PBE+D3(BJ) run on monoclinic CuAsCl4 (C2/m, No. 12) finished: crystallographic density Dx = 3.390 g cm⁻³, mean distance to the closest neighbouring atom = 2.485 Å, a-axis length = 11.77 Å, b lattice parameter = 3.593 Å, c = 6.532 Å, angle between the a and c axes of the conventional cell = 96.20 degrees
GGA-PBE run on cubic Sr4As3 (I-43d, No. 220) finished: crystallographic density Dx = 4.431 g cm⁻³, mean distance to the closest neighbouring atom = 3.150 Å, a-axis length = 9.518 Å, ⟨d⟩ from the As site to its 8 NNs = 3.300 Å
GGA-PBE run on monoclinic BiTaSe4 (C2/c, No. 15) finished: crystallographic density Dx = 5.960 g cm⁻³, mean distance to the closest neighbouring atom = 2.566 Å, a-axis length = 8.052 Å, b lattice parameter = 18.20 Å, c = 6.613 Å, angle between the a and c axes of the conventional cell = 125.7 degrees
GGA-PBEsol run on orthorhombic InGaAsSb (Pmm2, No. 25) finished: crystallographic density Dx = 5.573 g cm⁻³, mean distance to the closest neighbouring atom = 2.582 Å, a-axis length = 4.285 Å, b lattice parameter = 4.323 Å, c = 6.132 Å, ⟨d⟩ from the As site to its 4 NNs = 2.584 Å